r2SCAN+SOC gives Hf₃VS₈ (C2/m) a magnetic anisotropy constant K of 0.075 MJ/m³ and a magneto-crystalline anisotropy energy E_MCA of 0.12 meV per magnetic atom.

r2SCAN+SOC gives SrMnIrAs₂ (I4̄m2) a magnetic anisotropy constant K of 5.68 MJ/m³ and a magneto-crystalline anisotropy energy E_MCA of 3.6 meV per magnetic atom.

r2SCAN+SOC gives VCr₄Ga (C2/m) a magnetic anisotropy constant K of 0.081 MJ/m³ and a magneto-crystalline anisotropy energy E_MCA of 0.0081 meV per magnetic atom.

r2SCAN+SOC gives ScCr₂Pd₉ (P4/mmm) a magnetic anisotropy constant K of 0.055 MJ/m³ and a magneto-crystalline anisotropy energy E_MCA of 0.031 meV per magnetic atom.

r2SCAN+SOC predicts that Y₃Fe₂ (P4/mbm) has a magnetic anisotropy constant K of 0.48 MJ/m³, a magneto-crystalline anisotropy energy E_MCA of 0.18 meV per magnetic atom, a μ₀H_K of 4.0 T, a magnetic hardness parameter κ of 2.55 and an upper limit of the energy product of 18 kJ/m³.

r2SCAN+SOC gives Sc₂ZrNi₉ (R3̄m) a magnetic anisotropy constant K of 0.055 MJ/m³ and a magneto-crystalline anisotropy energy E_MCA of 0.0059 meV per magnetic atom.

r2SCAN+SOC gives Hf₂Co₅ZnB₂ (P4/mbm) a magnetic anisotropy constant K of 0.33 MJ/m³ and a magneto-crystalline anisotropy energy E_MCA of 0.058 meV per magnetic atom.

r2SCAN+SOC predicts that TiCoZn2 (Pmmn) has a magnetic anisotropy constant K of 0.13 MJ/m³ and a magneto-crystalline anisotropy energy E_MCA of 0.044 meV per magnetic atom.